DFT results

Within r2SCAN+rVV10, orthorhombic strontium yttrium silicide SrY3Si4 (space group Cmcm) is found to have a density of 4.25 g/cm³, an energy above competing phases of 57 meV/atom, a cohesive energy of 5.06 eV/atom and a states at Fermi level of 0.49 per eV per atom.

orthorhombic RbSrGa(PO4)2 (space group C222) was studied in r2SCAN, with faces that a learned potential relaxed and DFT didn't, where its formation energy of a 5 nm particle, from slabs that a learned potential relaxed and DFT didn't equals -2.488 eV per atom.